Calculated properties

- non-crystalline InGaZnO4, O atom (bonded to 2 Ga and 1 Zn; 2.94 Å from the defect) at interstitial H (charge -1; as a hydroxyl; nearest metals Zn at 2.4 Å, Ga at 2.4 Å, Zn at 2.7 Å, In at 3.1 Å and In at 3.3 Å): HSE06 on r2SCAN geometries (remark: such values missed their lab check; a learned potential made the glass; metals trap two of the electrons, and in HSE06 such forms are almost never as stable as charge +1; includes a lasting rearrangement of the glass; the sign means little, as η is near 1) ¹⁷O C_Q 3.15 MHz